Computed values

r²SCAN gives monoclinic Zr4N5 [C2/m] a ħΩ_p of 2.8 eV, a root-mean-square Fermi velocity of 0.41 ×10⁶ m/s, a logarithmic average phonon frequency ω_log of 34 meV, an Allen–Dynes root-mean-square phonon frequency ω2 of 44 meV, a product λ⟨ω²⟩ of electron-phonon coupling strength and mean-square phonon energy of 1300 meV² and an energy below which phonons contribute 50% of the EPC constant λ of 40 meV.
GGA-PBEsol predicts that tetragonal Mn2RhPt [I4/mmm] has a plasma frequency per spin channel of 2.9 eV, a per-spin electronic density of states D(EF) of 0.42 per eV per atom, a spin-resolved e–ph coupling parameter, either spin of 0.34 and a λtr (each spin) of 0.36.